Calculated properties

transition-state theory on optB88-vdW//r2SCAN+rVV10 predicts that the reaction Ge2H6 → GeH2(GeH3)* + H* on a-HfO$_2$ (6.7 OH/nm²) (A = 1.19 nm², P = 10 Pa) (remark: r2SCAN+rVV10 missed its lab check on sticking probabilities; one patch of a glass that a learned potential made; other bonds change too; with estimated vibrations) has a base-10 logarithm of the unimolecular rate constant from the adsorbed state in s⁻¹ at 250 °C of -2.2.